{"formula": "antiferrodistortive SrTiO₃", "case": "interstitial hydrogen atom, charge +1, C1 but nearly C2v symmetry, atom: the defect's H, with 1 O, 2 Ti and 2 Sr as neighbours", "xc": "DFT-r2SCAN", "remark": "the perfect host has unstable modes in r2SCAN", "single-atom (Einstein) wavenumber (stiffest axis, with all other atoms held) [cm-1]": 3508, "single-atom (Einstein) wavenumber (middle axis, with all other atoms held) [cm-1]": 946, "single-atom (Einstein) wavenumber (softest axis, with all other atoms held) [cm-1]": 690}
{"formula": "diamond(111), with one H on each top C atom", "case": "ordered monolayer of the alkene C20H40 (C-H* + R-CH=CH2 → C-CH2CH2R*, R = octadecyl), 3.65 molecules per nm², 1 per cell", "xc": "rev-vdW-DF2", "remark": "this kind of calculation missed its lab check; such tilts were far too large", "tilt of the tails from the surface normal [degrees]": 48}
{"formula": "m-ZrO₂", "case": "substitutional osmium impurity at the zirconium site, charge +3, spin 1/2, about C1 symmetry, nucleus: O with 1 Os at 2.11 Å, 3 Zr at 2.22 to 2.35 Å and 2 O at 2.34 to 2.39 Å, 2.11 Å from the atom with the most spin", "xc": "PBEsol on HSE06 geometries", "isotropic ¹⁷O hyperfine coupling a [MHz]": 0.81, "axial ¹⁷O hyperfine coupling b (A∥ = a + 2b) [MHz]": 1.93, "quadrupole coupling eQVzz/h of ¹⁷O [MHz]": -5.66, "net spin on the atom (in its Voronoi cell) [electrons]": 0.004}
{"formula": "AlCl3 adsorbed on Al-terminated RuAl(100) precovered with 2.5 (EtCp) per nm²", "case": "1.61 nm² cell", "xc": "RPBE//rev-vdW-DF2", "remark": "the same calculation in rev-vdW-DF2 missed its lab check on clean surfaces; the search may have missed a lower arrangement of the layer", "adsorption energy (negative if bound) [eV]": 0.14}
{"formula": "amorphous In-Ga-Zn-O (In:Ga:Zn = 5:1:3)", "case": "O atom (bonded to 2 In and 2 Zn; 2.79 Å from the defect) at an O vacancy holding one H (charge +1; as H on metal; the missing O was bonded to 2 In and 2 Zn; nearest metals Zn at 1.8 Å, In at 2.2 Å, In at 2.2 Å, Zn at 2.9 Å and Zn at 3.5 Å)", "xc": "LAK on r2SCAN geometries", "remark": "such values missed their lab check; a learned potential made the glass", "quadrupole coupling C_Q of ¹⁷O [MHz]": 3.70}
{"formula": "clean silver (111) surface", "case": "reaction H2 → H* + H* (dissociative adsorption), 1.15 nm² supercell", "xc": "r2SCAN+rVV10", "H-H distance at the transition state (a bond that the reaction breaks) [Å]": 1.22, "lower bound on the transition state's imaginary frequency [cm-1]": 1290}
{"formula": "fluorinated α-Al₂O₃(11̄02) surface with terminal and bridging F densities of 8.2 and 8.2 per nm²", "case": "Cl atom (bonded to Al of the surface) of reacted HfCl4 (split into Cl3Hf (on F) and Cl (on Al)), 0.82 nm⁻² coverage", "xc": "r2SCAN on r2SCAN+rVV10 geometries", "remark": "the surface is metastable, as it has a lower form; other products may be lower", "Bader charge of Cl (ground state) [e]": -0.75, "Bader charge of Cl (with the core hole, counting its charge) [e]": 0.08, "adsorbate's gain of Bader electrons with the core hole (which overstates the charge transfer)": 0.16}
{"formula": "splitting of the Si–O linkage of Si(OH)₃-OSi(NH₂)₃ (a molecular model of silicon oxynitride) by a molecule of H₃PO₄ in aqueous media", "case": "3 additional explicit water molecules, 1 M etchant, associative mechanism", "xc": "ωB97M-V/C-PCM//B3LYP-D4", "remark": "this method missed its lab check", "Gibbs energy barrier at 25 °C (largest rise from the reactants or any minimum reached first) [kJ/mol]": 71.1, "log10 of the Eyring rate per bond in s⁻¹ (25 °C, 1 mol/L of etchant)": 0.3}
{"formula": "Ce-doped polar orthorhombic ZrO₂ (Pca2₁) with Ce on 6.25% of cation sites", "case": "coherent with the (111) plane of the polar phase at +1% biaxial strain, in its own most stable orientation, one SQS supercell (Zr₃₀Ce₂O₆₄)", "xc": "r2SCAN+rVV10", "mean Bader charge of Ce [e]": 2.41, "mean Bader charge of Zr [e]": 2.69, "mean Bader charge of O [e]": -1.34}
{"formula": "aqueous cleavage of the Si-As bond of SiH2(OH)-AsH2 (a cluster model of arsenic-doped silicon) by acid hydrolysis with H3O⁺", "case": "3 additional explicit water molecules, 1 M etchant, associative mechanism", "xc": "ωB97M-V/SMD//B3LYP-D4", "remark": "this method missed its lab check; no saddle was found, so a constrained structure stands in for it; in ωB97M-V/SMD it lies below a neighboring minimum, so is no barrier from that side; probably too high, as the hydronium must stay beside the bond", "Gibbs energy of the second transition state relative to the separated reactants (Si-O forms, 25 °C) [kJ/mol]": 62.7}
{"formula": "near-interface V_Ga-H defect in an Al₂O₃/GaN(0001) stack", "case": "Ga-face GaN(0001)/Al₂O₃, interface no. 1, 0.8 Å on the GaN side", "xc": "DFT-HSE06", "remark": "one site in one model", "net spin moment (charge state +4) [μB]": 0.00, "length of the H atom's shortest bond, to N (charge state +4) [Å]": 1.013, "intrinsic atomic orbital (IAO) charge of the H atom (charge state +4) [e]": 0.30}
{"formula": "HfO₂ + 9.38 at.% Ga + 9.38 at.% V (cation basis), orthorhombic Pbca, antipolar", "case": "fully relaxed, single Hf₂₆Ga₃V₃O₆₄ SQS", "xc": "HSE06 on r2SCAN+rVV10 geometries", "remark": "not checked against measurements", "calculated band gap (counting any defect levels) [eV]": 3.14}
{"formula": "B₄C", "sg": "No. 8", "case": "interstitial palladium atom, growth conditions chosen to minimise the dopant's formation energy, Pd chemical potential -0.34 eV referenced to the element", "xc": "r2SCAN with HSE06 band edges", "remark": "a lower state may be missing; the defect may not keep this charge in a larger cell; an unsure finite-size correction; not checked against measurements", "formation energy with Fermi level at valence band top (charge +3) [eV]": 5.57}
{"formula": "interstitial hydrogen in amorphous indium magnesium oxide (In:Mg = 5:1)", "case": "+1 charge, hydroxyl H on an O linked to In at 2.18, 2.30, 2.36 Å, next O at 2.53 Å from H", "xc": "DFT-r2SCAN", "remark": "a learned potential made the glass; this method's wavenumbers just missed their lab check", "harmonic O-H stretch wavenumber [cm-1]": 3634, "O-H bond length [Å]": 0.973, "Bader charge of H [e]": 0.60}
{"formula": "β-Si₃N₄", "case": "substitutional rhodium impurity at the silicon site, direction-averaged, q = +1, n_def = 1e20 cm⁻³, carrier-phonon scattering not included", "xc": "r2SCAN + T-matrix and Boltzmann transport", "remark": "this method missed its lab check on dopants that give free carriers; may not be converged in the phonon mesh; this method makes the pure crystal's conductivity far too high", "lattice thermal conductivity at 300 K (with only the defect's mass change) [W/(m K)]": 94.5}
{"formula": "a-Al₂SiO₅", "case": "reaction Al-O + HCl → Al-Cl + H-O of one molecule with one Al-O bond, one scissile bond of 1.92 Å selected for a low-lying transition state, with 5 O around the target Al and 3 Al around the leaving O, whose other bonds are at 124° and 127° to it", "xc": "r2SCAN+rVV10", "remark": "a learned potential made the glass", "zero-point correction to the energy of the molecule beside the bond before it reacts (relative to the free gas and the empty glass) [eV]": 0.06, "zero-point correction to the transition-state energy (relative to the free gas and the empty glass) [eV]": 0.03, "zero-point correction to the reaction energy (from the free gas and the empty glass) [eV]": 0.16}
{"formula": "vacant N site near the boundary between SiO₂ and GaN(11̄00)", "case": "d = 1.7 Å from interface 1 into GaN, NN: 4 Ga", "xc": "DFT-r2SCAN", "remark": "one site in one model; one charge is only metastable; includes a wider rearrangement of the stack; the same calculation in HSE06 missed its lab check", "transition level above valence band of GaN (0/-1) [eV]": 2.39, "transition level above valence band of GaN (-1/-2) [eV]": 3.60}
{"formula": "Co interstitial in a-Y₂Si₂O₇", "case": "q = 0 e, averaged over the simulation cells", "xc": "DD-PBE0 on r2SCAN geometries", "remark": "not checked against measurements; a learned potential made the glass", "barrier to migrate 10 Å from its lowest site [eV]": 1.53}
{"formula": "gaseous ZnH(SiMe3)", "case": "name: hydrido(trimethylsilyl)zinc", "xc": "G0W0@ωB97X-D3(BJ)//ωB97X-D3(BJ)", "remark": "not checked against measurements", "binding energy of occupied level 2 (counted from the highest, with levels of like energy grouped) [eV]": 10.8, "binding energy of occupied level 3 (counted from the highest, with levels of like energy grouped) [eV]": 11.6, "binding energy of occupied level 4 (counted from the highest, with levels of like energy grouped) [eV]": 13.7, "binding energy of occupied level 5 (counted from the highest, with levels of like energy grouped) [eV]": 14.4, "binding energy of occupied level 6 (counted from the highest, with levels of like energy grouped) [eV]": 15.4, "binding energy of occupied level 7 (counted from the highest, with levels of like energy grouped) [eV]": 16.8}
{"formula": "amorphous In-Ga-Zn oxide (In:Ga:Zn = 2:1:3)", "case": "O atom (bonded to 1 In and 3 Zn at 1.89 to 2.27 Å), defect-free, quenched sample 3", "xc": "HSE06 on r2SCAN geometries", "remark": "such values missed their lab check; a learned potential made the glass", "quadrupole coupling C_Q of ¹⁷O [MHz]": 2.02}
{"formula": "interstitial hydrogen in amorphous indium gallium oxide (In:Ga = 2:1)", "case": "Δμ = 0 relative to ½H₂, EF = CBM, sample 3 with 180 atoms", "xc": "DFT-r2SCAN", "remark": "a learned potential made the glass; the activation energy is too high, to judge by measurements", "lowest formation energy plus long-range migration barrier (charge +1) [eV]": -0.17}
{"formula": "anatase TiO2 with 1 Gd for Ti and 1 interstitial H in 16 formula units", "case": "lowest arrangement found, stress-free, space group Pm", "xc": "DD-PBE0 on r2SCAN+rVV10 geometries", "remark": "not checked against measurements; 4f levels left out", "calculated band gap [eV]": 3.62}
{"formula": "zinc-blende InP", "case": "magnesium-silicon pair (Mg_In–Si_In), charge 0, atom: Si with 4 P at 2.27 to 2.30 Å, part of the defect", "xc": "HSE06 ΔSCF on r2SCAN geometries", "remark": "such values missed their lab check; one k-point can split like atoms by about 0.3 eV; the frozen core may make Si's shifts 10 to 20% too large", "core-level Si 2p binding-energy shift (relative to Si on In's site at charge +1) [eV]": -0.29}
{"formula": "an extra Ni atom in amorphous SiBCN with 8% H", "case": "charge 0, mean over cells", "xc": "DFT-r2SCAN", "remark": "not checked against measurements; the glass is a bond-switching model; the guest binds to a flaw of the glass in some cells; a lower path may be missing", "barrier to migrate 10 Å from its lowest site [eV]": 2.80}